## FePSe3 [R-3]
r2SCAN+rVV10 results
E_form: -0.15 eV/atom

## Fe3Mn [Pm-3m]
r²SCAN results
E_form: 0.13 eV/atom

## Zr2Mo2C3N [R-3m]
PET-MAD-S 1.6 (machine-learned potential) results
E_form: -0.56 eV/atom

## Zn5MgS3Se3 [P3m1]
SevenNet-0 (machine-learned potential) results
E_form: -0.85 eV/atom

## Zn5S3SeTe [Imm2]
LDA results
E_form: -0.75 eV/atom

## Ru2PbCaO6 [I-42m]
PBE results
E_form: -1.37 eV/atom

## ordered Ga0.2Al0.8As [Cm]
PBEsol results
E_form: -0.41 eV/atom

## CuW2 [Fm-3m]
PBE results
E_form: 1.08 eV/atom

## Al5P2As2Sb [I-4m2]
PBE results
E_form: -0.44 eV/atom

## MgZnO2 [P3m1]
PBEsol results
E_form: -2.10 eV/atom

## Ga2SeTe2 [R-3m]
rev-vdW-DF2 results
E_form: -0.22 eV/atom

## Fe2W [P63/mmc]
r²SCAN results
remark: doubtful: it includes the strain energy of another functional's geometry
E_form: 0.18 eV/atom